reactant complex (RC) for the ligand-exchange reaction Rh(CH3)Cl2 + Al(CH3)3 → Rh(CH3)2Cl + Al(CH3)2Cl in the gas phase, S = 1 by r2SCAN-D4//ωB97X-D3(BJ) (remark: not checked against measurements) => relative enthalpy ΔH at 298 K (isolated reactants taken as zero) -67.1 kJ/mol
a parallel bilayer of GaSe-type AlTe in AbbA BccB stacking, sites lettered from the bottom, anions in capitals by optB86b-vdW (remark: not checked against measurements) => absolute VBM position (referenced to the vacuum above) -5.200 eV, energy of the conduction band bottom with the top-side vacuum level set to zero -3.768 eV
ligand-exchange pathway from RuHF4 + BH3 to RuH2F3 + BH2F in the gas phase by transition-state theory with Eckart tunneling on PW6B95-D3(BJ)//ωB97X-D3(BJ) (ωB97X-V for some structures) (remark: not checked against measurements; in ωB97M-V at 300 °C it's limited by collisions, so only an upper bound; a lower saddle may exist; needs a change of spin, so may be far slower; overstated, as the saddle lies below the reactants; a path in another spin may be far faster) => log10 of the high-pressure-limit rate constant (cm³ molecule⁻¹ s⁻¹) at 100 °C on the quartet surface -9.2, log10 of the high-pressure-limit rate constant (cm³ molecule⁻¹ s⁻¹) at 200 °C on the quartet surface -9.2, log10 of the high-pressure-limit rate constant (cm³ molecule⁻¹ s⁻¹) at 300 °C on the quartet surface -9.4, log10 of the high-pressure-limit rate constant (cm³ molecule⁻¹ s⁻¹) at 400 °C on the quartet surface -9.6
hydroxylated m-ZrO2(-111) slab with 4.5 bridge-bonded OH per nm² of surface, surface O atom (bonded to 3 Zr, and to Ti of the adsorbate; 0.7 Å below the adsorbate-free surface's top heavy atom) beside intact adsorbed TiCl4, adsorbed at an areal density of 0.75/nm² by PBEsol ΔSCF on r2SCAN+rVV10 geometries (remark: its lab check passed, but had no case like this; a bond of the surface opens) => O 1s BE (vs. E_vac of the adsorbate-free surface, one-point calibration to experiment) 535.12 eV, binding energy offset of the oxygen 1s photoemission peak from the substrate's own peak 0.29 eV